First-principles data

With LAK, we obtain for PrP (praseodymium phosphide) (Fm3̄m) a net moment of 1.00 μB per atom.

With DFT-PBE, we obtain for LaTiTaO6 (Pna21) (-2.25% biaxial strain in the (001) plane) a volume of 12.5 Å³ per atom.